Task: estimate the r2SCAN+rVV10 result for the reaction Hf(NMe2)4 → Hf(NMe2)3* + NMe2* (dissociative adsorption) on bare rutile SnO2(110) (1.29 nm² cell) (remark: charge probably enters the slab's conduction band, so it's sensitive to the k-mesh and method; its electronic state is in doubt; sensitive to the slab's thickness; the saddle covers only a later part of the step).
Answer: Bader charge of the reacting Sn atom at the transition state 2.54 e, Bader charge of the reacting O atom at the transition state -1.33 e, Bader charge of the reacting Hf atom at the transition state 2.52 e and Bader charge of the reacting N atom at the transition state -1.14 e